DFT results

Formula, Case, Functional, Remark, Surface energy [J/m²]
stannite Cu2CdSnS4, (001) facet, r2SCAN+rVV10, may be polar, 1.19